{"compound": "otherwise hydrogen-terminated Si(110) surface", "system": "band of the scissor of PH2 bonded to Si (one mode per cell) at the reacting site after the step PH3(g) → PH2* + H* (at two bonded surface atoms (bare Si and bare Si)), 1.3 nm² cell", "method": "r2SCAN+rVV10", "remark": "the product may have lower forms", "vibrational frequency in the harmonic approximation [cm-1]": 1073, "harmonic frequency of the deuterated isotopologue (D replacing H) [cm-1]": 770}
{"compound": "α-cristobalite SiO2(101) with 4.9 single silanols per nm²", "system": "band of the O-H stretch of OH bonded to Si (4 modes per cell), 1.6 nm² cell", "method": "rev-vdW-DF2", "remark": "such values missed their lab check in r2SCAN+rVV10", "intensity-weighted mean harmonic frequency [cm-1]": 3626}